DFT results

Within DFT-PBEsol, MnWC<sub>2</sub> (P6<sub>3</sub>/mmc, #194) (on the lattice of MnWN2) (remark: doubtful) is found to have a magnetic moment per atom of 0.09 μB per atom.